Mo(110) slab with a single N-for-Mo substitution at 4.4 Å depth, N moves off-site on relaxation by BEEF-vdW on rescaled rev-vdW-DF2 geometries (remark: the same calculation in rev-vdW-DF2 missed its lab check on pure metals) -> substitution energy of N for Mo (N referenced to gas-phase NH3 minus 3/2 H2, Mo to solid Mo) 2.55 eV
C in place of one Si atom in the top plane of the Si-terminated C49-TiSi2(021) surface, axes a < c < b by r2SCAN+rVV10 on rescaled rev-vdW-DF2 geometries (remark: the same calculation in rev-vdW-DF2 missed its lab check on pure metals; the real surface would probably be partly covered by its own adatoms) -> ΔE_sub for C replacing Si, with μ(C) = E(CH4, gas) − 2 E(H2, gas) and μ(Si) = E(solid Si) per atom 2.20 eV, ΔE_seg (this site minus the equivalent site at 5.4 Å depth) -0.86 eV
Si in place of one Ru atom in the top plane of the Al/Ru-terminated RuAl(110) surface by r2SCAN+rVV10 on rescaled rev-vdW-DF2 geometries (remark: the same calculation in rev-vdW-DF2 missed its lab check on pure metals; the slab may have a lower magnetic state) -> E_sub (Si replacing Ru, solid Si and Ru as references) -0.86 eV, ΔE_seg (this site minus the equivalent site at 4.2 Å depth) -1.57 eV
Al in place of one Si atom 2.5 Å below the Ni/Si-terminated NiSi(111) surface, axes b < a < c by rev-vdW-DF2 (remark: this method missed its lab check on pure metals) -> E_sub (Al replacing Si, solid Al and Si as references) -0.05 eV, ΔE_seg (this site minus the equivalent site at 4.9 Å depth) 0.05 eV